Calculated properties

According to r2SCAN, substitutional Si on the Ni sublattice at the Σ7 (321)/[1̄11] STGB in CsCl-type NiAl (most favorable segregation site, 1 solute per 0.92 nm²) has a distance from the Si solute to the nearest Ni atom of 2.34 Å, a distance from the Si solute to the nearest Al atom of 2.46 Å, a Bader charge of the Si solute of -1.13 e and a Voronoi volume VV of solute Si of 13.6 Å^3.